DFT results

Al4C4Zr (P-3m1) was studied in r²SCAN, where its shear modulus equals 131 GPa and its Young's modulus equals 318 GPa.
B3KO9Sr4 (Ama2) was studied in r²SCAN, where its shear modulus equals 44 GPa and its Young's modulus equals 113 GPa.
Si6Th5 (Cmmm) was studied in GGA-PBEsol, where its shear modulus equals 47 GPa and its Young's modulus equals 124 GPa.
As2BaNi2O8 (R-3) was studied in r2SCAN+U, where its shear modulus equals 45 GPa and its Young's modulus equals 112 GPa.